In2BiSbTe6 in Pm, under biaxial strain of -3% in the (001) plane; rVV10; density of states within about 0.2 eV of the Fermi energy: 0.144 states/eV per atom; strain energy: 11.73 meV per atom; half-trace of the in-plane stress tensor (compression negative): -1.920 GPa
PtCu in P4/mmm; DFT-LDA; density of states within about 0.2 eV of the Fermi energy: 0.973 states/eV per atom; average band velocity magnitude at EF: 3.854 10⁵ m/s
CuNb3N in Pm-3m; DFT-LDA; density of states within about 0.2 eV of the Fermi energy: 0.856 states/eV per atom
L12 Rh3V; OFR2; density of states within about 0.2 eV of the Fermi energy: 0.573 states/eV per atom; average band velocity magnitude at EF: 4.951 10⁵ m/s